Simulation summary

| Crystal | Space group | Case | Functional | Remark | Result |
|---|---|---|---|---|---|
| intermediate of the gas-phase reaction Hf(CH3)2Cp2 + HOSiH2OSiH2OH → Hf(OSiH2OSiH2OH)(CH3)2Cp + CpH | - | singlet, whose only reacting bonds are the old H-O and the new H-C; path: direct proton transfer from the second OH; second reactant: a molecular model of a pair of neighbouring silanols; surface modeled: silica | r2SCAN-D4//ωB97X-D3(BJ) | not checked against measurements | 298 K enthalpy referenced to the isolated reactants -44.4 kJ mol⁻¹ |
| the reaction Ni(CH2CHCH2)(Cp)* → Ni(cyclo[CCHCHCHCH])(CH2CHCH2)* + H* on Ni-terminated δ-Ni2Si(100) (axes b < a < c) precovered with 13.4 Si per nm² | - | 1.05 nm² cell | optB88-vdW//rev-vdW-DF2 | the same calculation in rev-vdW-DF2 missed its lab check on clean surfaces' barriers; the surface itself rearranges; DFT didn't follow the whole path; it binds differently on the clean surface | coverage-induced shift of the transition-state energy from its clean-surface value, both relative to the gas phase 0.54 eV |
| clean Ru(0001) surface | - | C atom (in C14H17Ru; bonded to H, 2 C and Ru, and to Ru of the surface; one of 2 alike) of the adsorbed product of the step Ru(EtCp)2 → C14H17Ru* + H* (Ru(EtCp)2 dissociates at a C-H bond of an ethyl's CH3), coverage 0.99 per nm² | PBEsol ΔSCF on r2SCAN+rVV10 geometries | not checked against measurements; the product may have lower forms | core-level C 1s binding-energy shift (relative to C bonded to H, 2 C and Ru in gaseous Ru(EtCp)2, the lower in binding energy of 2 such, after adding the adsorbate-free surface's work function) 0.42 eV |
| zinc-blende ZnSe | F-43m | Li on Zn's site, charge -1, atom: Se with 3 Zn at 2.41 Å and 1 Li at 2.47 Å, 2.5 Å from the defect | DFT (r2SCAN) | - | ground-state Bader charge of Se -0.89 e; defect-induced change in the Bader charge on selenium -0.09 e |
| (111) face of silicon with one OH grafted onto each outermost silicon atom | - | band of the umbrella of CH3 bonded to Si (3 modes per cell) at the reacting site after the step O-H* + SiMe3(NMe2) → O-SiMe3* + HNMe2, 1.2 nm² cell | r2SCAN+rVV10 | an idealized termination; the product may have lower forms | min. harmonic freq. in the band 1260 cm⁻¹; harmonic wavenumber of the highest mode in the band 1270 cm⁻¹; ω_harm for an E-field along the surface normal 1270 cm⁻¹; harmonic wavenumber ν̃ probed by an in-plane electric field 1261 cm⁻¹ |
| Cu | Fm-3m | freestanding 1.24 nm thick membrane with (111) surface orientation, made, 6 atomic layers, with 9 Cl atoms/nm² adsorbed in an ordered layer on the top face | RPBE on rescaled r2SCAN geometries | - | highest atom-resolved magnetic moment 0.00 μ_B |
| gaseous PH | - | name: phosphorus monohydride | binary-encounter-Bethe (BEB) theory on G0W0 levels//ωB97X-D3(BJ) | not checked against measurements | kiz (Maxwellian, Te = 2 eV) 1.8e-16 m³/s; kiz (Maxwellian, Te = 3 eV) 1.4e-15 m³/s; kiz (Maxwellian, Te = 5 eV) 8.3e-15 m³/s; kiz (Maxwellian, Te = 10 eV) 3.8e-14 m³/s |
| subsurface interstitial H under the Si/Ti-terminated C54-TiSi2(131) surface | - | axes a < b < c, the most weakly bound atom of an adsorbed layer of 9.5 H atoms/nm² (7 per cell), with the others left on the surface, most stable site up to 2.15 Å deep | rev-vdW-DF2 | - | wavenumber ν̃ of the lowest of three localised hydrogen vibrations in a static lattice 405 cm⁻¹; H vib. freq. (fixed host, 2nd highest of 3 modes) 1028 cm⁻¹; H local vibrational mode (LVM) frequency, highest of three, host frozen 1386 cm⁻¹ |
| amorphous-phase In2O3 | - | O atom (bonded to 4 In; 2.72 Å from the defect) at an O vacancy (charge 0; the missing O was bonded to 4 In; nearest metals In at 1.7 Å, In at 2.2 Å, In at 2.3 Å, In at 2.6 Å and In at 3.8 Å) | DFT (r2SCAN) | not checked against measurements; a learned potential made the glass; it may ionize in a larger cell; includes a lasting rearrangement of the glass; with the core hole its sign may differ | initial-state O 1s core-level binding energy shift relative to the O average in the defect-free film -0.08 eV; ΔEB(O 1s, initial state) with respect to the same site in the defect-free cell 0.06 eV |
| a shorted capacitor of wurtzite Al0.67Sc0.33N (0001) on Mo(110) and under Ru(0001) | - | 8 cation planes thick, ordered alloy with zigzag chains of the rarer cation, bcc Mo and hcp Ru strained to fit the film, abrupt single-domain model, polarized toward the top interface | r2SCAN+rVV10 | the same calculation in HSE06 missed its lab check | n-type SBH (polarization away from the interface) 1.07 eV; electron Schottky barrier height with polarization pointing toward the interface 1.60 eV; Φp (P pointing away from the interface) 2.28 eV; p-type Schottky barrier with polarisation pointing towards the interface 1.75 eV |
| otherwise H-covered 4H-SiC(0001) | - | reaction H(g) + NH2* → NH* + H2(g) (abstraction by a radical) at a surface Si atom, a neighbouring Si bears H, 0.98 nm² cell | r2SCAN+rVV10 | - | TS distance between the two H atoms that become bonded 0.83 angstrom; TS bond length of the N–H bond that is cleaved 1.44 angstrom; lower bound on the imaginary frequency of the transition state 813 cm⁻¹ |
| an O vacancy near the interface of nitrided SiO2 on the polar faces of 4H-SiC | - | 5.4 Å into the amorphous SiO2 from interface 2, the C face, (000-1), of 4H-SiC against nitrided SiO2, at a site bonded to 2 Si | hybrid DFT (HSE06) | one site in one model; the carrier is trapped on other atoms nearby; its rebonding leaves an atom further out short of a bond; not converged with the cell's size; this method missed its lab check | E_opt(+2 → +1) above EV of 4H-SiC 0.52 eV; Franck-Condon relaxation energy in charge state +1 after the vertical transition from +2 0.31 eV; mass-weighted atomic displacement on charge capture or emission, ΔQ (+2/+1) 2.1 amu^½ Å |
| monoclinic ZrO2 | - | Al_Zr–Al_Zr center, charge 0, atom: O with 1 O at 1.48 Å, 1 Al at 1.87 Å and 1 Zr at 2.38 Å, 1.9 Å from the defect | HSE06 ΔSCF on r2SCAN geometries | such values missed their lab check | O 1s BE shift referenced to the same crystallographic site in the pristine host 2.08 eV; O 1s binding energy minus its site-averaged value in the defect-free lattice 2.33 eV |
| As2Se3 | C2/m | Pd_i | DD-RSH-CAM | a lower state may be missing; less sure for a partly filled d or f shell; a charge may not be stable; this method missed its lab check | ε(+2/+1) − Ev 0.17 eV; Ec − ε(+2/+1) 0.77 eV; ε(+1/0) − Ev 0.26 eV; Ec − ε(+1/0) 0.68 eV |
| bare hexagonal La2O3(0001) | - | C atom (in C5H7O2; bonded to O and 2 C; one of 2 alike) of reacted acetylacetone (enol) (split into C5H7O2 (on La) and H (on O)), coverage 0.83 per nm² | r2SCAN+rVV10 | other products may be lower | C-O bond distance 1.27 angstrom; min. C-C bond distance 1.41 angstrom; longest C–C bond length 1.50 angstrom; height h above the top non-H atom of the adsorbate-free slab 2.2 angstrom |
| F-terminated Ge(111) with one F per top-layer Ge atom | - | etch step (*Ge)3GeF + Cl2(g) → (*Ge)2GeClF + *GeCl (Cl2 breaking the Ge-Ge back bond), 1.25 nm² cell | rev-vdW-DF2//r2SCAN+rVV10 | not checked against measurements; a ligand bridges two atoms, which the equation doesn't show; other bonds change too | energy change from the separated reactants to the product -1.14 eV |
| a single H adatom on monolayer 1T-ZrS2 | - | - | transition-state theory on PBEsol with r2SCAN+rVV10's prefactor | the same calculation in r2SCAN+rVV10 missed its lab check on barriers | surface-diffusion hop rate per path, lowest-barrier direction, 25 °C 3.1e+07 s⁻¹; surface-diffusion hop rate per path, lowest-barrier direction, 100 °C 3.8e+08 s⁻¹; surface-diffusion hop rate per path, lowest-barrier direction, 250 °C 6.8e+09 s⁻¹; surface-diffusion hop rate per path, lowest-barrier direction, 400 °C 3.5e+10 s⁻¹ |
| MoCl adsorbed on silicon-terminated Mo3Si(110) after deposition of 5.9 at./nm² of silicon | - | 1.35 nm² cell | rev-vdW-DF2 | - | shortest bond between an Mo atom of the adsorbate and an Mo atom of the surface 2.49 angstrom; minimum adsorbate–surface Mo–Si distance 2.51 angstrom; internal Mo-Cl bond length of the adsorbate 2.31 angstrom |
| wurtzite GaN with Mg on 16.7% of the cation sites and Hf on 16.7% of the cation sites | - | (0001) film at 0% biaxial strain, one quasi-random Ga32Mg8Hf8N48 cell, single domain | DFT (LDA) | not checked against measurements | second-order elastic constant C11 288 GPa; second-order elastic constant C12 135 GPa; second-order elastic constant C13 116 GPa; second-order elastic constant C33 251 GPa; second-order elastic constant C44 77 GPa |
| monoclinic HfO2(-111) fluorinated to 18.3 F atoms/nm² | - | O atom (bonded to O, and to Hf of the surface) of intact adsorbed O3, coverage 0.76 per nm² | HSE06 ΔSCF on r2SCAN+rVV10 geometries | not checked against measurements; the surface is metastable, as it has a lower form; less sure, as electrons probably drifted into a level that the hole pulls down | ΔBE(O 1s) vs. O bonded to O in O3(g) -0.91 eV |
| erbium- and tantalum-doped TiO2 anatase (1 Er and 1 Ta in place of titanium in 16 formula units) | - | lowest arrangement found, stress-free, space group P1, the ideal anatase cell's axes a ≤ b | r2SCAN+rVV10 | this method missed its lab check; the cell is polar, so this may be a frozen ferroelectric's response | soft TO mode frequency for E ∥ a 233 cm⁻¹; soft phonon frequency for polarization along b 233 cm⁻¹; soft-mode frequency along the c axis 317 cm⁻¹; relative weight of the soft mode in the phonon part of the permittivity (E ∥ a) 0.31; soft-mode fraction of the ionic dielectric constant along b 0.25; c-axis soft-mode contribution normalized to the c-axis ionic dielectric constant 0.24 |
| OH-terminated amorphous SiO2 (4.1 OH nm⁻²) | - | band of the O-C stretch of CH2 bonded to C and O (mixed with the C-C stretch of CH3 bonded to C; one mode per cell) at the reacting site after the step O-H* + SiMe3(OEt) → O-SiMe2(OEt)* + CH4, 1.5 nm² cell | DFT (PBEsol) | such values missed their lab check in r2SCAN+rVV10; one small patch, and a learned potential made the glass; the product may have lower forms | harmonic normal-mode frequency 1040 cm⁻¹ |
| LiIr3 | Imm2 | - | LAK | not checked against measurements | Sharvin conductance per unit area through the (001) plane 0.820 ×10¹⁵ S/m²; Sharvin conductance per unit area through the (100) plane 1.15 ×10¹⁵ S/m²; Sharvin conductance per unit area through the (010) plane 0.696 ×10¹⁵ S/m²; Sharvin conductance per unit area through the (110) plane 1.14 ×10¹⁵ S/m²; Sharvin conductance per unit area through the (101) plane 1.09 ×10¹⁵ S/m²; Sharvin conductance per unit area through the (011) plane 0.826 ×10¹⁵ S/m² |
| a free-standing (001) film of 6 cation layers cut from monoclinic (P21/c) Hf0.5Zr0.5O2 | - | Hf and Zr in alternate planes, 2×1 cell, bare, doped with 1 Ca for Hf and 1 O vacancy per 53 Å² cell, dopants in the outermost cation layer at the face with the lower vacuum level before doping | one-shot HSE06 on r2SCAN+rVV10 orbitals and geometries | the same calculation in r2SCAN+rVV10 missed its lab check | E_seg(Ca) vs. slab center, negative means segregation is favored -1.959 eV per Ca |